Calculations on Ba<sub>2</sub>(BO<sub>3</sub>)Cl (P-3m1) with r2SCAN shifted to the HSE06 gap yield an onset of direct absorption at 1 per μm of 5.72 eV, a computed onset above band gap of 0.89 eV, an onset of direct absorption at 10 per μm of 7.06 eV, a direct absorption at 589 nm of 0.00 per μm and an efficiency of an ideal solar cell 0.5 μm thick by direct absorption of 0.0 %.
With DFT-r2SCAN, we obtain for CuSc<sub>5</sub>S<sub>4</sub> (C2/m) an absorption of a small sphere in water (400 to 700 nm) of 35 μm²/μm³ and an absorption of a small sphere in water (700 to 1350 nm) of 6.9 μm²/μm³.
Calculations on Sc<sub>4</sub>MgIr<sub>2</sub>Cu (R-3m) with DFT-r2SCAN yield a states at the Fermi level of 0.65 per eV per atom.
With r2SCAN+rVV10 shifted to the HSE06 gap, we obtain for K<sub>2</sub>ThSnTe<sub>4</sub> (P2/m) a refractive index at long wavelengths of 2.83, an electronic permittivity of 7.98, a refractive index at 589 nm of 3.51, a birefringence at long wavelengths of 0.438, a birefringence at 589 nm of 1.096 and an onset of direct absorption at 1 per μm of 2.15 eV.
With DFT-r2SCAN, we obtain for Y<sub>4</sub>FeGe<sub>8</sub> (Pmm2) a net moment of 0.0 μB/atom.
Calculations on C<sub>18</sub>H<sub>32</sub>Cl<sub>2</sub>CoN<sub>12</sub>O<sub>4</sub> (P-1) with r2SCAN+rVV10 yield a gap slope with pressure of -12.7 meV/GPa, a computed gap slope with log volume of 0.16 eV, a computed least direct gap slope with log volume of 0.16 eV and a hydrostatic bulk modulus of 12.8 GPa.
Calculations on Cs<sub>2</sub>RbAsO<sub>4</sub> (Imm2) with DFT-HSE06 yield a computed least direct gap of 4.74 eV and a computed band gap with spin-orbit coupling of 4.73 eV.
With DFT-r2SCAN, we obtain for LaNi<sub>2</sub>GeP (P4/nmm) a reflectance (450 nm) of 39 %, a reflectance (550 nm) of 45 %, a reflectance (633 nm) of 42 % and a reflectance (650 nm) of 42 %.
Calculations on Cs<sub>2</sub>PbBe<sub>2</sub>Se<sub>4</sub> (C2/m) with r2SCAN+rVV10 shifted to the HSE06 gap yield a refractive index at 589 nm (at 36° from c) of 2.49, a refractive index at 589 nm (along b) of 2.61 and a refractive index at 589 nm (at 16° from a) of 2.83.
Calculations on CoAuF6 (P-1) with r2SCAN+U+rVV10 yield a volume of 13 Å³/atom.
Calculations on CuAg<sub>2</sub>Zn<sub>6</sub> (Cmmm) with DFT-r2SCAN yield a plasma frequency of 7.50 eV, a rms Fermi velocity of 11.0 ×10⁵ m/s, a resistivity times mean free path of 10.3 ×10⁻¹⁶ Ω m², a lowest plasma frequency of 7.03 eV, a highest plasma frequency of 7.89 eV and a resistivity times mean free path along best axis of 9.61 ×10⁻¹⁶ Ω m².
With DFT-HSE06, we obtain for La3Zn2Sb3O14 (R-3m) a computed band gap of 4.0 eV.
With DFT-r2SCAN, we obtain for Ti3Ge (Cmcm) an electrons per atom (filled shells, Ti 3d) of 3.0, a band centre from the Fermi level (filled shells, Ti 3d) of -1.38 eV, an electrons per atom (filled shells, Ge 4s) of 1.4, a band centre from the Fermi level (filled shells, Ge 4s) of -9.35 eV, an electrons per atom (filled shells, Ge 4p) of 3.3 and a band centre from the Fermi level (filled shells, Ge 4p) of -3.32 eV.
Calculations on Ti<sub>6</sub>SnSb (Pm-3) with DFT-r2SCAN yield a bulk modulus of 114 GPa.
Calculations on Zr<sub>6</sub>RuN (P-1) with DFT-r2SCAN yield an absorption of a small sphere in water (400 to 700 nm) of 12 μm²/μm³ and an absorption of a small sphere in water (700 to 1350 nm) of 4.2 μm²/μm³.
Calculations on NaLiPbCl<sub>4</sub> (Imma) with r2SCAN+rVV10 yield a distance to the next valence band of 0.10 eV.
With DFT-r2SCAN, we obtain for CeAuAsO (P4/nmm) a states at Fermi level with spin-orbit coupling of 0.54 per eV per atom.
Calculations on Mg (I4/mmm) with DFT-r2SCAN yield a plasma frequency of 8.18 eV, a rms Fermi velocity of 12.1 ×10⁵ m/s, a resistivity times mean free path of 9.29 ×10⁻¹⁶ Ω m², a lowest plasma frequency of 7.87 eV, a highest plasma frequency of 8.33 eV and a resistivity times mean free path along best axis of 9.05 ×10⁻¹⁶ Ω m².
With DFT-r2SCAN, we obtain for HfPdPtGa (F-43m) a unscreened plasma energy of free electrons of 4.91 eV, a lowest plasmon of 13.92 eV, a plasmonic quality −ε1/ε2 at 633 nm of 0.31, a sunlight absorbed by an opaque piece of 43 %, a daylight through a 10 nm film of 41 % and a mean interband ε2 from 800 to 2500 nm of 34.
With r2SCAN+U, we obtain for MnAs<sub>3</sub>O<sub>9</sub> (C222<sub>1</sub>) a computed least direct gap of 0.80 eV.
With r2SCAN+rVV10, we obtain for Rb2Te2Se3 (C2/m) a volume of 36 Å³/atom.
With r2SCAN+rVV10, we obtain for Li<sub>2</sub>PbPaBr<sub>8</sub> (P-1) a volume of 32 Å³/atom.
Calculations on MnNi<sub>2</sub>Ir (P4/mmm) with DFT-r2SCAN yield a volume of 12 Å³/atom.
Calculations on Ca(OH)Cl (P6<sub>3</sub>mc) with DFT-r2SCAN yield an electron density of states mass of 0.43 m_e, an effective density of conduction states at 300 K of 7e+18 per cm³, a distance to the next conduction band of 0.70 eV, a hole mass of 3.1 m_e, a hole density of states mass of 5.2 m_e and an effective density of valence states at 300 K of 3e+20 per cm³.